Computed values

compound	space group	theory	result
trigonal PbSi₅C₆	P31m	PET-MAD-S 1.6 (machine-learned potential)	elastic stiffness constant C44 124.7 GPa; Poisson's ratio (Voigt–Reuss–Hill average) 0.199; longitudinal sound velocity vl (polycrystalline) 8.903 km s⁻¹; transverse sound velocity vt of the polycrystalline aggregate 5.459 km s⁻¹; θD^el 795.6 K
trigonal MgZn₇S₄Se₄	P3m1	PET-OMat-S (machine-learned potential)	elastic stiffness constant C44 23.85 GPa; Poisson's ratio (Voigt–Reuss–Hill average) 0.296; longitudinal sound velocity vl (polycrystalline) 4.751 km s⁻¹; transverse sound velocity vt of the polycrystalline aggregate 2.556 km s⁻¹; θD^el 302.0 K
trigonal SrLaAg₂As₂	P3̄m1	PET-OMat-S (machine-learned potential)	elastic stiffness constant C44 29.68 GPa; Poisson's ratio (Voigt–Reuss–Hill average) 0.272; longitudinal sound velocity vl (polycrystalline) 3.794 km s⁻¹; transverse sound velocity vt of the polycrystalline aggregate 2.124 km s⁻¹; θD^el 241.1 K
trigonal CdAgCl₃	P3̄1m	SevenNet-0 (machine-learned potential)	elastic stiffness constant C44 1.18 GPa; Poisson's ratio (Voigt–Reuss–Hill average) 0.374
hexagonal Zr₃Ti₃SiAs₂	P6̄2m	SevenNet-0 (machine-learned potential)	elastic stiffness constant C44 33.38 GPa; Poisson's ratio (Voigt–Reuss–Hill average) 0.391; longitudinal sound velocity vl (polycrystalline) 5.145 km s⁻¹; transverse sound velocity vt of the polycrystalline aggregate 2.176 km s⁻¹; θD^el 279.8 K
tetragonal InGa₄P₂Sb₃	I4̄m2	MACE-MPA-0 (machine-learned potential)	elastic stiffness constant C44 40.98 GPa; Poisson's ratio (Voigt–Reuss–Hill average) 0.285; Vickers hardness (empirical model) 4.305 GPa; longitudinal sound velocity vl (polycrystalline) 4.350 km s⁻¹; transverse sound velocity vt of the polycrystalline aggregate 2.387 km s⁻¹; θD^el 263.3 K
Pd2NiGa	P4/mmm	PET-OMat-S (machine-learned potential)	elastic stiffness constant C44 78.00 GPa; Poisson's ratio (Voigt–Reuss–Hill average) 0.341; longitudinal sound velocity vl (polycrystalline) 4.840 km s⁻¹; transverse sound velocity vt of the polycrystalline aggregate 2.379 km s⁻¹; θD^el 330.9 K
Cd5S2Te3	I-4m2	Stillinger-Weber (force field)	elastic stiffness constant C44 29.35 GPa; Poisson's ratio (Voigt–Reuss–Hill average) 0.280; longitudinal sound velocity vl (polycrystalline) 3.810 km s⁻¹; transverse sound velocity vt of the polycrystalline aggregate 2.105 km s⁻¹; θD^el 224.5 K
tetragonal CuAg₂In	I4/mmm	HSE06	elastic stiffness constant C44 44.33 GPa
GaAl2BAs4	P3m1	LDA	elastic stiffness constant C44 36.82 GPa; Poisson's ratio (Voigt–Reuss–Hill average) 0.271; Vickers hardness (empirical model) 6.843 GPa; longitudinal sound velocity vl (polycrystalline) 5.674 km s⁻¹; transverse sound velocity vt of the polycrystalline aggregate 3.178 km s⁻¹; θD^el 387.4 K
trigonal Zn₂Hg₂Se₃Te	P3m1	SevenNet-l3i5 (machine-learned potential)	elastic stiffness constant C44 13.01 GPa; Poisson's ratio (Voigt–Reuss–Hill average) 0.350; longitudinal sound velocity vl (polycrystalline) 3.140 km s⁻¹; transverse sound velocity vt of the polycrystalline aggregate 1.508 km s⁻¹; θD^el 164.9 K
Be2HgZn3O6	P3m1	PBEsol	elastic stiffness constant C44 20.30 GPa; Poisson's ratio (Voigt–Reuss–Hill average) 0.395; longitudinal sound velocity vl (polycrystalline) 5.329 km s⁻¹; transverse sound velocity vt of the polycrystalline aggregate 2.217 km s⁻¹; θD^el 339.1 K